DFT results

With DFT-r2SCAN, we obtain for an O atom (bonded to 2 In, 1 Ga and 1 Zn; 3.49 Å from the defect) at an O vacancy (charge 0; the missing O was bonded to 1 Ga and 3 Zn; nearest metals Ga at 1.6 Å, Zn at 1.8 Å, Zn at 1.8 Å, Zn at 3.1 Å and Ga at 3.4 Å) in amorphous InGaZnO4 (cooled at 3 K/ps) (remark: such values missed their lab check; a learned potential made the glass; the sign means little, as η is near 1) a ¹⁷O C_Q of 2.27 MHz and an EFG tensor asymmetry of 0.90. Calculations on a C atom (bonded to 3 H and Al; C-Al 1.94 Å) of intact adsorbed AlMe2(OiPr) on SiO2 (amorphous, dried, strained and exposed Si, free OH: 1.4/nm²) (coverage 0.69 per nm²) with r²SCAN on r²SCAN+rVV10 geometries (remark: one small patch, and a learned potential made the glass; the surface is metastable, as it has a lower form; at best metastable, as a reacted form is lower) yield a ground-state partial charge on C from Bader analysis of -0.72 e, a Bader atomic charge q(C) in the core-hole final state, hole charge counted of -1.38 e and a screening electrons gained by the adsorbate with the core hole (Bader count, which overstates charge transfer) of 0.07.